First-principles data

Within r2SCAN+rVV10, tetragonal lanthanum diiodide (I4/mmm, #139) is found to have a λ$_{dip}$ (reflectance) of 580 nm and a reflectance at the dip of 12 %.